Calculated properties

| Formula | Symmetry | System | Method | Remark | Result |
|---|---|---|---|---|---|
| PbHg<sub>4</sub>Se<sub>5</sub> | Imm2, No. 44 | (100) surface, 8.8-Å-thick slab | LDA | doubtful: it includes the strain energy of another functional's geometry | E<sub>surf</sub> 0.36 J/m2 |
| Ti<sub>5</sub>IrGa<sub>2</sub> | I4/mmm, No. 139 | (100) surface, 4.5-Å-thick slab | HSE06 | - | work function 4.67 eV |
| Co<sub>3</sub>Al<sub>4</sub> | R3m, No. 160 | - | SevenNet-l3i5 (machine-learned potential) | - | elastic stiffness c44 43.18 GPa; Voigt-Reuss-Hill Poisson ratio ν<sub>VRH</sub> 0.367; longitudinal wave velocity of the polycrystalline aggregate 6.311 km/s; isotropic aggregate V<sub>S</sub> 2.893 km/s; Debye temperature from elastic constants 408.7 K |
| SrScPt<sub>2</sub>Zn | I-4m2, No. 119 | - | optB88-vdW | - | N(E) within ~0.4 eV of E<sub>F</sub> 0.537 states/eV per atom |
| Mg<sub>4</sub>IrNiIn<sub>2</sub> | P-6m2, No. 187 | - | HSE06 | - | bulk modulus 81 GPa |
| In3Ga3N3PAs2 | P1 | - | MS-B86bl | doubtful: it includes the strain energy of another functional's geometry | E<sub>mix</sub> (ref. In<sub>6</sub>N<sub>3</sub>PAs<sub>2</sub> and Ga<sub>6</sub>N<sub>3</sub>PAs<sub>2</sub>, both P31m) 56.04 meV per atom |
| CoPd<sub>5</sub>Cu<sub>6</sub>Sn<sub>4</sub> | Fmmm, No. 69 | - | PET-OMat-S (machine-learned potential) | - | formation energy per atom -0.21 eV/atom |
| BaMg<sub>5</sub>Pt<sub>2</sub> | Immm, No. 71 | - | PBEsol | - | bulk modulus 48 GPa |
| InGaS<sub>3</sub> | Cmc2<sub>1</sub>, No. 36 | 2D sheet, 2-layer slab | r2SCAN+D3(BJ) | - | VBM depth below vacuum 7.04 eV |
| V<sub>3</sub>Co | Pm-3n, No. 223 | ruthenium replacing vanadium (Ru<sub>V</sub>), 1 in every 24 substituted | r2SCAN | - | N(E) within ~0.4 eV of E<sub>F</sub> 1.010 states/eV per atom |
| WPt6Cu5 | Cmmm | - | SevenNet-l3i5 (machine-learned potential) | - | atomic volume 14.2 Å³/atom |
| HfRuSb | F-43m, No. 216 | - | TM | - | calculated electronic band gap 0.00 eV |
| Ba2MgAu | R3m | (11-20) surface, 9.5 Å film | SCAN+rVV10 | - | N(E) within ~0.2 eV of E<sub>F</sub> 0.861 states/eV per atom |
| Ti2HfIr2CoAlGa | I212121 | - | PBEsol | - | atomic volume 14.6 Å³/atom |
| NaO<sub>2</sub>Br | P2<sub>1</sub>/c, No. 14 | - | HSE06 | - | calculated electronic band gap 3.76 eV |
| BaGaTaO5 | C2/c | (010) surface, 9.4 Å film | r2SCAN+D3(BJ) | doubtful: it includes the strain energy of another functional's geometry | E<sub>surf</sub> 2.35 J/m2 |